We ran r²SCAN+SOC on TaGeSe2 in P63/mmc and found that its DOS within ~0.2 eV of EF is 0.384 states/eV per atom.